{"compound": "CaCu2In", "space_group": "Pnma", "method": "r²SCAN", "⟨V_Bader⟩(Ca) [Å^3]": 15.2, "⟨V_Bader⟩(Cu) [Å^3]": 20.2, "⟨V_Bader⟩(In) [Å^3]": 25.3}
{"compound": "Ni2ZnAl", "space_group": "Fm-3m", "method": "r²SCAN", "⟨V_Bader⟩(Ni) [Å^3]": 14.7, "⟨V_Bader⟩(Zn) [Å^3]": 11.2, "⟨V_Bader⟩(Al) [Å^3]": 6.1}
{"compound": "Ce4FeBi2", "space_group": "I4/mmm", "method": "r2SCAN+rVV10", "⟨V_Bader⟩(Ce) [Å^3]": 24.0, "⟨V_Bader⟩(Fe) [Å^3]": 17.7, "⟨V_Bader⟩(Bi) [Å^3]": 45.0}
{"compound": "SrCdTi2O6", "space_group": "C2/c", "method": "r²SCAN", "⟨V_Bader⟩(Sr) [Å^3]": 17.4, "⟨V_Bader⟩(Cd) [Å^3]": 18.3, "⟨V_Bader⟩(Ti) [Å^3]": 7.9, "⟨V_Bader⟩(O) [Å^3]": 16.8}
{"compound": "Pd5Au2Te", "space_group": "I4/mmm", "method": "r²SCAN", "⟨V_Bader⟩(Pd) [Å^3]": 15.4, "⟨V_Bader⟩(Au) [Å^3]": 17.7, "⟨V_Bader⟩(Te) [Å^3]": 18.6}
{"compound": "Rb2CrBr4Cl2", "space_group": "Cmme", "method": "r2SCAN+U+rVV10", "⟨V_Bader⟩(Rb) [Å^3]": 27.0, "⟨V_Bader⟩(Cr) [Å^3]": 9.5, "⟨V_Bader⟩(Br) [Å^3]": 33.4, "⟨V_Bader⟩(Cl) [Å^3]": 30.5}
{"compound": "Ca2Au3As", "space_group": "Fmmm", "method": "r²SCAN", "⟨V_Bader⟩(Ca) [Å^3]": 13.8, "⟨V_Bader⟩(Au) [Å^3]": 27.4, "⟨V_Bader⟩(As) [Å^3]": 25.6}
{"compound": "ScHf2NbN4", "space_group": "P2/m", "method": "r²SCAN", "⟨V_Bader⟩(Sc) [Å^3]": 8.7, "⟨V_Bader⟩(Hf) [Å^3]": 10.6, "⟨V_Bader⟩(Nb) [Å^3]": 12.3, "⟨V_Bader⟩(N) [Å^3]": 12.1}
{"compound": "ZrNiRuZn", "space_group": "Pmmm", "method": "r²SCAN", "⟨V_Bader⟩(Zr) [Å^3]": 12.4, "⟨V_Bader⟩(Ni) [Å^3]": 14.3, "⟨V_Bader⟩(Ru) [Å^3]": 18.3, "⟨V_Bader⟩(Zn) [Å^3]": 12.9}
{"compound": "ZrTiPd2Sn2", "space_group": "Pm", "method": "r²SCAN", "⟨V_Bader⟩(Zr) [Å^3]": 15.3, "⟨V_Bader⟩(Ti) [Å^3]": 11.9, "⟨V_Bader⟩(Pd) [Å^3]": 23.3, "⟨V_Bader⟩(Sn) [Å^3]": 24.7}
{"compound": "C15H6BrNO3", "space_group": "P-1", "method": "r2SCAN+rVV10", "⟨V_Bader⟩(C) [Å^3]": 9.4, "⟨V_Bader⟩(H) [Å^3]": 5.3, "⟨V_Bader⟩(O) [Å^3]": 15.5, "⟨V_Bader⟩(N) [Å^3]": 21.7, "⟨V_Bader⟩(Br) [Å^3]": 36.0}
{"compound": "Ca2MgPt2In3", "space_group": "Cm", "method": "r²SCAN", "⟨V_Bader⟩(Ca) [Å^3]": 14.5, "⟨V_Bader⟩(Mg) [Å^3]": 8.0, "⟨V_Bader⟩(Pt) [Å^3]": 31.9, "⟨V_Bader⟩(In) [Å^3]": 26.6}
{"compound": "CuSeF6", "space_group": "P-1", "method": "r2SCAN+U", "⟨V_Bader⟩(Cu) [Å^3]": 8.8, "⟨V_Bader⟩(Se) [Å^3]": 9.4, "⟨V_Bader⟩(F) [Å^3]": 14.0}
{"compound": "Fr2TlScBr6", "space_group": "Fm-3m", "method": "r2SCAN+rVV10", "⟨V_Bader⟩(Fr) [Å^3]": 47.3, "⟨V_Bader⟩(Tl) [Å^3]": 29.0, "⟨V_Bader⟩(Sc) [Å^3]": 10.2, "⟨V_Bader⟩(Br) [Å^3]": 40.8}
{"compound": "Cs2K2NaReO6", "space_group": "C2/m", "method": "r²SCAN", "⟨V_Bader⟩(Cs) [Å^3]": 31.4, "⟨V_Bader⟩(K) [Å^3]": 18.4, "⟨V_Bader⟩(Na) [Å^3]": 10.3, "⟨V_Bader⟩(Re) [Å^3]": 8.8, "⟨V_Bader⟩(O) [Å^3]": 15.9}
{"compound": "Sc2S3", "space_group": "P-3m1", "method": "r2SCAN+rVV10", "⟨V_Bader⟩(Sc) [Å^3]": 10.2, "⟨V_Bader⟩(S) [Å^3]": 29.1}